Calculated properties

At the r2SCAN meta-GGA level, trigonal SrCu$_2$GeS$_4$ [P3$_2$21] shows a density of 4.17 g/cm³, an energy above competing phases of -9 meV/atom and a cohesive energy of 4.10 eV/atom. In experiments on SrCu2GeS4 (trigonal), the density is 4.12 g/cm³ (from lattice parameters, X-ray).
At the r2SCAN+U level, orthorhombic Al$_2$TiO$_5$ [Cmc2$_1$] shows a density of 3.70 g/cm³ and an energy above competing phases of 34 meV/atom. In experiments on Al2TiO5 (α, orthorhombic), the density is 3.68 g/cm³.
According to r2SCAN meta-GGA, wolframite InTaO$_4$ has a density of 8.22 g/cm³, an energy above competing phases of -59 meV/atom and a cohesive energy of 6.22 eV/atom.
At the r2SCAN meta-GGA level, tetragonal Cd$_2$SeS [P$\bar{4}$m2] shows a density of 5.15 g/cm³, an energy above competing phases of 7 meV/atom and a cohesive energy of 2.69 eV/atom.
At the r2SCAN meta-GGA level, cubic HfTa$_{63}$N$_{64}$ [Fm$\bar{3}$m] (nonmagnetic calculation) shows a density of 15.11 g/cm³, a cohesive energy of 7.36 eV/atom and a states at Fermi level of 0.313 per eV per atom.
According to r2SCAN+rVV10, tetragonal Li$_4$Ir [P4/mcc] has a density of 4.29 g/cm³, an energy above competing phases of 99 meV/atom, a cohesive energy of 2.84 eV/atom and a states at Fermi level of 0.27 per eV per atom.
According to r2SCAN+rVV10, tetragonal MgCd$_4$Se$_5$ [I$\bar{4}$] has a density of 5.17 g/cm³, an energy above competing phases of 6 meV/atom and a cohesive energy of 2.93 eV/atom.
At the DFT (PBEsol) level, monoclinic Nd$_2$CoGe$_2$ [C2/m] shows a density of 7.88 g/cm³, an energy above competing phases of 37 meV/atom and a states at Fermi level of 0.84 per eV per atom.
At the r2SCAN meta-GGA level, orthoferrite YbFeO$_3$ [Pnma] shows a density of 8.40 g/cm³ and a cohesive energy of 5.62 eV/atom. When YbFeO3 (Pnma) is measured, the density is 8.353 g/cm³ (single crystal, X-ray density, X-ray diffraction).
According to r2SCAN meta-GGA, Ba3SnN [P63/mmc] has a density of 5.22 g/cm³, an energy above competing phases of 12 meV/atom, a cohesive energy of 3.57 eV/atom and a states at Fermi level of 0.63 per eV per atom.
At the r2SCAN+U level, orthorhombic LiCr$_3$O$_8$ [Pnnm] shows a density of 3.46 g/cm³ and an energy above competing phases of -13 meV/atom.
At the r2SCAN meta-GGA level, monoclinic LiIrO$_4$ [P2$_1$/c] shows a density of 6.98 g/cm³, an energy above competing phases of 123 meV/atom, a cohesive energy of 4.30 eV/atom and a states at Fermi level of 0.33 per eV per atom.